At the r²SCAN level, LaCoSi (P4/nmm) shows a volumetric mass density of 6.18 g cm⁻³, an E$_{hull}$ (compound itself excluded from the hull) of -69 meV per atom, a cohesive energy of the solid of 5.08 eV/atom and a density of states at the Fermi energy of 0.30 per eV per atom. According to r²SCAN, the (112) Ba$_{23}$HgSb$_8$(BO$_3$)$_8$ surface (Cm) has a surface energy σ of 0.60 J m-2. According to r²SCAN, Ba5W4O15 (P-3m1) has a volumetric mass density of 8.34 g cm⁻³, an E$_{hull}$ (compound itself excluded from the hull) of 52 meV per atom, a cohesive energy of the solid of 6.31 eV/atom and a density of states at the Fermi energy of 0.12 per eV per atom. According to r²SCAN, SrCa$_2$SiO$_5$ (P-4c2) has a mean atomic volume of 14.0 A^3/atom. According to r²SCAN, Li$_2$Zr$_3$N$_4$ (P6$_3$mc) has a modulus of rigidity of 109 GPa and a Young's modulus E of 257 GPa. According to r²SCAN, Mn$_4$Rh$_6$O$_{19}$ (P-1) has a formation energy of -1.35 eV/atom. At the r2SCAN+rVV10 level, InGaS$_3$ (R3m) shows a mean atomic volume of 21.9 A^3/atom. According to r²SCAN, Ba2Zr7O16 (P-31c) has a computed minimum direct band gap of 4.56 eV.